Simulation summary

According to r²SCAN+rVV10, a shorted capacitor of polar (Pca21) Hf0.5Zr0.5O2 (001) between Pt(110) electrodes (8 cation planes thick, ordered alloy, fcc Pt strained to fit the film, abrupt single-domain model, polarization counted from cubic fluorite, polarized from bottom to top, with one O moved from the film's outermost layer into the electrode at the top interface, one per 79 Å², neutral cell, planes counted from the interface that the polarization points away from) (remark: not checked against measurements; the electrode is strained by up to 5.7%; an electrode reconstructed; the defect is spread over several sites) has a mean Bader charge per cation in cation plane 1 of 2.61 e, a mean Bader charge per cation in cation plane 2 of 2.67 e, a mean Bader charge per cation in cation plane 3 of 2.67 e, a mean Bader charge per cation in cation plane 4 of 2.67 e, a mean Bader charge per cation in cation plane 5 of 2.67 e and a mean Bader charge per cation in cation plane 6 of 2.67 e. According to r²SCAN+rVV10, tetragonal (P4mm) PbTiO3(001) sandwiched between short-circuited Pt(001) electrodes (17 cation planes thick, ending in PbO, fcc Pt strained to fit the film, single domain, with Ba in place of all the outermost cations at its top interface, polarized away from the top interface, planes counted from the interface that the polarization points away from) (remark: not checked against measurements; an interface reacted) has a mean Bader charge per cation in cation plane 1 of 1.54 e, a mean Bader charge per cation in cation plane 2 of 2.25 e, a mean Bader charge per cation in cation plane 3 of 1.43 e, a mean Bader charge per cation in cation plane 4 of 2.29 e, a mean Bader charge per cation in cation plane 5 of 1.43 e and a mean Bader charge per cation in cation plane 6 of 2.29 e.